r²SCAN gives Fe2 Pd5 Pt2 in C2/m, #12 a lead of parallel spins over the best other order of 52 meV per magnetic atom.
r²SCAN predicts that Hg1 Mn1 O6 Te1 in P312, #149 has a lead of parallel spins over the best other order of -3.1 meV per magnetic atom.
r²SCAN gives O4 Pd1 Sb1 in Cmmm, #65 a lead of parallel spins over the best other order of -18.1 meV per magnetic atom.
r²SCAN predicts that ScNbFeAl3 in R-3m has a lead of parallel spins over the best other order of 71 meV per magnetic atom.
r²SCAN+U gives Al3 Mo1 O6 in R32, #155 a lead of parallel spins over the best other order of -697 meV per magnetic atom.
r²SCAN+U gives In1 Mn2 O6 Sb1 in R3, #146 a lead of parallel spins over the best other order of -12 meV per magnetic atom.
r²SCAN+U predicts that B4 Fe5 O12 in P$\bar{1}$, #2 has a lead of parallel spins over the best other order of -44 meV per magnetic atom.
r²SCAN+U gives O4 Ti1 V1 in I4$_1$md, #109 (remark: the magnetic order is undecided) a lead of parallel spins over the best other order of 1 meV per magnetic atom.
r²SCAN predicts that inverse spinel copper ferrite in Imma, #74 has a lead of parallel spins over the best other order of -213 meV per magnetic atom.
r²SCAN+U+rVV10 gives Co5 Na2 O10 in P$\bar{1}$, #2 a lead of parallel spins over the best other order of -17.7 meV per magnetic atom.
r²SCAN gives Fe1 Hf1 Si1 in P$\bar{6}$2m, #189 a lead of parallel spins over the best other order of -118 meV per magnetic atom.
r²SCAN+rVV10 predicts that rhodium dioxide in Pnma, #62 has a lead of parallel spins over the best other order of -13 meV per magnetic atom.